Q: What does PBEsol ΔSCF on r2SCAN+rVV10 geometries give for a Sb atom (in C8H24GeO2SbSi2; bonded to Ge and 2 Si) of the adsorbed product of the step O-Ge(OMe)3* + Sb(SiMe3)3 → O-Ge(OMe)2(Sb(SiMe3)2)* + SiMe3(OMe) (earlier: Ge(OMe)4 binds at O-H and loses OMe as MeOH) on hydroxylated α-cristobalite SiO<sub>2</sub>(101) (single silanols, 4.9 OH/nm²) (coverage 0.61 × 10¹⁴ cm⁻²) (remark: not checked against measurements; the product may have lower forms; less sure, as electrons probably drifted into a level that the hole pulls down)?
A: The core-level Sb 3d5/2 binding-energy shift (relative to Sb bonded to 3 Si in gaseous Sb(SiMe3)3) is 1.02 eV.